Formula  Space group  System  Method  Result  expt.
ReVS₂Te₂  P6̄m2, #187  -  PBE+D3(BJ)  density 7.523 g/cm³; mean distance to the nearest neighbour 2.532 Å; lattice constant a 3.361 Å; lattice constant c 12.56 Å; mean distance from the V site to its 6 nearest neighbours 2.656 Å  -
SnSc₂CoO₆  P6̄m2, #187  -  DFT-PBEsol  density 5.089 g/cm³; mean distance to the nearest neighbour 2.013 Å; lattice constant a 3.427 Å; lattice constant c 11.66 Å; mean distance from the Co site to its 5 nearest neighbours 1.988 Å  -
antiperovskite InLa₃N  -  (001)-plane biaxial strain: -1%  DFT (r2SCAN)  density 6.776 g/cm³; mean distance to the nearest neighbour 2.762 Å; shortest distance from In to its first shell of neighbours 3.597 Å; longest distance from In to its first shell of neighbours 3.625 Å; strain normal to the (001) plane 0.567 %  unstrained InLa3N (cubic, Pm-3m): density = 6.821 g/cm³ (calculated from X-ray lattice parameter)
Sn₄TiS₁₀  P3̄m1, #164  -  PBE+D3(BJ)  density 4.300 g/cm³; mean distance to the nearest neighbour 2.548 Å; lattice constant a 3.615 Å; lattice constant c 28.78 Å; mean distance from the Ti site to its 6 nearest neighbours 2.469 Å  -
InRhK  F4̄3m, #216  -  DFT-PBE  density 5.346 g/cm³; mean distance to the nearest neighbour 2.959 Å; lattice constant a 6.833 Å; mean distance from the Rh site to its 8 nearest neighbours 2.959 Å  -
FeSi-type osmium monosilicide  -  -  DFT-PBE  density 13.17 g/cm³; mean distance to the nearest neighbour 2.387 Å; lattice constant a 4.793 Å; mean distance from the Os site to its 13 nearest neighbours 2.744 Å  density = 13.71 g/cm³ (FeSi type), a = 4.729 Å (cubic FeSi type, 300 K)
Hf₂ZnMgO₆  R3, #146  -  DFT-PBEsol  density 7.917 g/cm³; mean distance to the nearest neighbour 2.028 Å; lattice constant a 5.302 Å; lattice constant c 14.02 Å; mean distance from the Hf site to its 6 nearest neighbours 2.083 Å  -
PdNi₃Mn₄  Im3̄m, #229  -  DFT (LDA)  density 8.931 g/cm³; mean distance to the nearest neighbour 2.475 Å; lattice constant a 5.716 Å; mean distance from the Ni site to its 8 nearest neighbours 2.475 Å  -
Al₃P₂As  P3m1, #156  -  DFT-PBEsol  density 2.840 g/cm³; mean distance to the nearest neighbour 2.382 Å; lattice constant a 3.915 Å; lattice constant c 9.592 Å; mean distance from the Al site to its 4 nearest neighbours 2.398 Å  -
PtNi5Si3  Amm2  -  DFT-PBEsol  density 9.132 g/cm³; mean distance to the nearest neighbour 2.286 Å; shortest distance from Pt to its first shell of neighbours 2.348 Å  -
AlGa₂BN₄  Pm, #6  -  DFT (r2SCAN)  density 5.011 g/cm³; mean distance to the nearest neighbour 1.747 Å; lattice constant a 4.270 Å; lattice constant b 3.001 Å; lattice constant c 6.033 Å; β of the conventional cell 90.08 °  -
SnNiPd₂  Pmmn, #59  -  DFT-PBEsol  density 11.04 g/cm³; mean distance to the nearest neighbour 2.700 Å; lattice constant a 4.489 Å; lattice constant b 5.571 Å; lattice constant c 4.695 Å; mean distance from the Pd site to its 12 nearest neighbours 2.750 Å  -